Computed values

intermetallic YScAg4 [Cmmm]; GGA-PBEsol; density of states within about 0.2 eV of the Fermi level: 0.412 states/eV per atom; shear modulus (Hill average): 36.66 GPa; Young's modulus (Hill average): 97.53 GPa; Poisson's ratio (Hill average): 0.330; longitudinal speed of sound in a polycrystal: 4.221 km/s; transverse speed of sound in a polycrystal: 2.125 km/s
epsilon-Cu3Sn [Pmmn]; vdW-DF2; density of states within about 0.2 eV of the Fermi level: 0.258 states/eV per atom
yttrium zirconium nitride YZr2N3 [I4/mmm], (001)-oriented surface, 7.0 Å film; DFT-LDA; density of states within about 0.2 eV of the Fermi level: 0.231 states/eV per atom
intermetallic Ag2CuAl2(11-20) surface [R3m], 7.1 Å film; GGA-PBEsol; density of states within about 0.2 eV of the Fermi level: 0.347 states/eV per atom